Computed values

Within r2SCAN+rVV10, In5P3S3 (Cm) is found to have a shear elastic modulus of 22 GPa and a Young's modulus E of 57 GPa.